DFT results

Formula  Case  Functional  Remark  Result
Si(110) with a monolayer of H (one on each outermost Si atom)  etch step (*Si)(*SiH)SiF2 + HCl(g) → (*SiH)SiClF2 + *SiH (HCl breaking the Si-Si back bond; once the site has reacted with 1 HF), 1.25 nm² surface cell  r2SCAN+rVV10  its k-points omit Γ, so the gap may be too wide  highest occupied level of the slab (before the step, relative to vacuum) -5.50 eV; lowest unoccupied level of the slab (before the step, relative to vacuum) -3.45 eV
OH-terminated amorphous SiO₂ (4.1 OH nm⁻²)  etch step (*O)SiF3 + CH2F2(g) → *OCH2F + SiF4(g) (CH2F2 breaking the last Si-O back bond; once the site has reacted with 2 HF), scission of the 1.60 Å bond at the Si with starting bonds Si-F 1.56, 1.57, 1.57 Å and Si-O 1.60 Å, in-plane cell area 1.45 nm²  r2SCAN+rVV10  one patch of a glass that a learned potential made; one site of one small amorphous model; the surface is metastable, as it has a lower form  highest occupied level of the slab (after the step, with any gaseous product gone, relative to vacuum) -7.79 eV; lowest unoccupied level of the slab (after the step, with any gaseous product gone, relative to vacuum) -1.57 eV; change in the cell's outward dipole (after the step, with any gaseous product gone, from the surface before the step) 0.15 e Å